Calculated properties

NiS2 (Pnnm), (100) surface, 4.5 Å film / r2SCAN+rVV10 / average DOS within approximately ±0.2 eV of the Fermi level: 0.752 states/eV per atom
MgScPd4Ga2 (R-3m), (10-10) surface, 6.4 Å film / HSE / average DOS within approximately ±0.2 eV of the Fermi level: 0.383 states/eV per atom
AuAg5 (10-10) (P-62m), 12.9 Å thick film / GGA-PBEsol / average DOS within approximately ±0.2 eV of the Fermi level: 0.259 states/eV per atom
Y4AuAl3 (110) (P4/mmm), 12.6 Å thick film / r²SCAN / average DOS within approximately ±0.2 eV of the Fermi level: 0.565 states/eV per atom
V3Mo (Cmcm), (110) surface, 9.8 Å film / GGA-PBEsol / average DOS within approximately ±0.2 eV of the Fermi level: 1.352 states/eV per atom
Fe2CoNi2 (R-3m) / GGA-PBEsol / average DOS within approximately ±0.2 eV of the Fermi level: 1.289 states/eV per atom / spin polarisation near the Fermi level: -41.05 % / Hill shear modulus: 67.54 GPa / isotropic Young's modulus in the Voigt–Reuss–Hill (VRH) scheme: 179.6 GPa / stiffness matrix element C11: 283.5 GPa / stiffness matrix element C12: 109.3 GPa
La2Fe2P2N (C2/m), (110) surface, 3.5 Å film / GGA-PBEsol / average DOS within approximately ±0.2 eV of the Fermi level: 0.791 states/eV per atom
Ba2CuZn (R3m), (11-20) surface, 4.5 Å film / vdW-DF / average DOS within approximately ±0.2 eV of the Fermi level: 0.606 states/eV per atom
Hf2Zn3 (001) (Cmcm), 8.4 Å thick film / DFT-LDA / average DOS within approximately ±0.2 eV of the Fermi level: 1.116 states/eV per atom
TaNb2W2Si10 (010) (Fmmm), 8.0 Å thick film / r²SCAN / average DOS within approximately ±0.2 eV of the Fermi level: 0.499 states/eV per atom
Ca4Ag2ZnGa (11-20) (R-3m), 5.1 Å thick film / GGA-PBEsol / average DOS within approximately ±0.2 eV of the Fermi level: 0.815 states/eV per atom
NbRh, (001)-oriented film, thickness ~11 Å, V replacing the outermost Nb atoms / HISS / average DOS within approximately ±0.2 eV of the Fermi level: 0.445 states/eV per atom / spin polarisation near the Fermi level: 12.76 % / max. atomic spin moment ms: 2.431 μ_B
CrIr2Rh (100) (Ama2), 8.5 Å thick film / DFT-LDA (remark: doubtful) / average DOS within approximately ±0.2 eV of the Fermi level: 1.152 states/eV per atom / spin polarisation near the Fermi level: 4.30 % / max. atomic spin moment ms: 1.937 μ_B
TiTaWAl (P4mm) / MS-PBEl / average DOS within approximately ±0.2 eV of the Fermi level: 0.572 states/eV per atom / average band velocity magnitude at EF: 2.984 10⁵ m/s
SrAuBi2 (P4/nmm), (100) surface, 7.1 Å film / vdW-DF3-opt1 / average DOS within approximately ±0.2 eV of the Fermi level: 0.712 states/eV per atom
Ba2Cu3BiO6 (101) (P4/mmm), 7.3 Å thick film / r2SCAN+rVV10 / average DOS within approximately ±0.2 eV of the Fermi level: 0.455 states/eV per atom